First-principles data

Task: estimate the r2SCAN result for the (1 1 0) surface plane of AgPd4Ca5 [P4/mmm, no. 123] (5.0 Å film).
Answer: vacuum work function 2.8 eV

Task: estimate the r2SCAN result for a Co dopant on a Mo site (Co_{Mo}) in A15 Mo3Ge (1 in 24) (remark: doubtful).
Answer: total spin magnetic moment of the cell 2.304 μB

Q: What does HISS give for the (10-10) surface of MgCN2 [R-3m] (7.5 Å film)?
A: The calculated bandgap is 1.3 eV.

Task: estimate the HSE06 result for FeMnV6Zr [Cm, no. 8] (remark: doubtful: it includes the strain energy of another functional's geometry).
Answer: excess enthalpy over a mechanical mixture of C2/m ZrV6Mn2 and C2/m ZrV6Fe2 -2.434 meV atom⁻¹

Task: estimate the r2SCAN+SOC result for neutral antisite Ca on the Sn sublattice (Ca_{Sn}) in SnInLaCa [F-43m, no. 216] (32-atom cell).
Answer: density of electronic states g(E) within roughly 0.4 eV on either side of the Fermi level 0.615 states/eV per atom

Q: What does HSEsol give for the (11-20) surface plane of Bi2AcLi2K [P-3m1, no. 164] (9.8 Å film)?
A: The conduction band minimum below the vacuum level is 2.6 eV.

Q: What does MEAM (force field) give for Ni5Co [P-6m2, no. 187]?
A: The C44 is 76.80 GPa, the ν_VRH is 0.295, the longitudinal sound speed in the polycrystalline material is 6.018 km s⁻¹, the speed of sound (shear waves, polycrystal) is 3.245 km s⁻¹ and the Debye temperature from elastic constants is 485.5 K.

Task: estimate the PET-OMat-S (machine-learned potential) result for a neutral Cu-site vacancy (V_{Cu}) in Cu4CaSi3 [P4/mmm, no. 123] (32-atom cell, from the pure elements).
Answer: formation enthalpy 1.2 eV

Task: estimate the r2SCAN+D3(BJ) result for a two-dimensional (2D) nanosheet of InSbSe3 [Cmc2_1, no. 36] (1 layer).
Answer: electron effective mass m* 0.26 m₀

Q: What does SevenNet-0 (machine-learned potential) give for a Bi dopant on a Sb site (Bi_{Sb}) in Sc6SbS4 [P2_1/m, no. 11] (1 in 4)?
A: The substitution energy E_sub is 0.5 eV.

Q: What does PBEsol give for the (1 1 0) surface plane of Rh3MnZr4 [P4/mmm, no. 123] (4.6 Å film)?
A: The vacuum work function is 3.7 eV.

Task: estimate the r2SCANh result for a neutral Bi-site vacancy (V_{Bi}) in BiBaLi [P4/nmm, no. 129] (24-atom cell) (remark: doubtful).
Answer: total spin magnetic moment of the cell 0.500 μB and highest spin moment of any atom 0.040 μB

Task: estimate the PBEsol result for Na5H4F [C2/m, no. 12] (remark: without LO-TO splitting).
Answer: highest Γ-point phonon frequency 876 1/cm

Q: What does PBEsol give for B2 RhAl [Pm-3m]?
A: The density of electronic states g(E) within roughly 0.4 eV on either side of the Fermi level is 0.327 states/eV per atom.

Q: What does B1WC give for NaAlSe2 [I-42d]?
A: The calculated bandgap is 3.6 eV.

Q: What does r2SCAN give for a neutral interstitial C atom (C_{i}) in Pt9MnZr2 [P4/mmm, no. 123] (24-atom cell)?
A: The maximum atomic displacement in the host lattice is 0.279 angstrom.